DFT results

Calculations on monoclinic LiO2Sb [P21/m] with r2SCAN+D3(BJ) yield a m_h* (harmonic average over directions) of 1.018 mₑ. With MS1, we obtain for monoclinic C30H18 [P21/c] (under an applied pressure of 2 GPa) a m_h* (harmonic average over directions) of 1.071 mₑ. With LDA, we obtain for monoclinic C14H12F4At2N2 [P21/c] (remark: doubtful) a m_h* (harmonic average over directions) of 3.003 mₑ. Calculations on CsIO3 [R3m] (-1.6% biaxial strain in the (0001) plane) with r2SCAN (remark: doubtful: two programs disagree under PBEsol) yield a m_h* (harmonic average over directions) of 0.893 mₑ. With GLLB-SC, we obtain for monoclinic C8H6Se2 [P21/c] (under an applied pressure of 2 GPa) a m_h* (harmonic average over directions) of 2.209 mₑ. With rVV10, we obtain for orthorhombic C3H20N4O10 [Fmm2] (remark: doubtful) a m_h* (harmonic average over directions) of 6.422 mₑ. Calculations on Ag2Zn2AlGaSe6 [P1] with r2SCAN yield a m_h* (harmonic average over directions) of 0.895 mₑ. With r2SCAN, we obtain for RbNiO6I [P312] (remark: doubtful) a m_h* (harmonic average over directions) of 4.219 mₑ.